compound; system; theory; remark; core-level Zn 2p binding-energy shift (relative to its element's mean in the defect-free film) [eV]
low-density a-InGaZnO4 (ρ = 5.53 g/cm³); "Zn atom (neighbours O at 1.90, 1.98 and 2.05 Å; H at 1.63 Å; nearest metal In at 3.26 Å; 1.63 Å from the defect) at an O vacancy holding two H (charge 0; as two H on metals; the missing O was bonded to 1 In, 1 Ga and 1 Zn; nearest metals Zn at 2.6 Å, In at 2.6 Å, Ga at 2.7 Å, Zn at 2.9 Å and Zn at 3.2 Å)"; r2SCAN ΔSCF; "not checked against measurements; a learned potential made the glass"; -0.10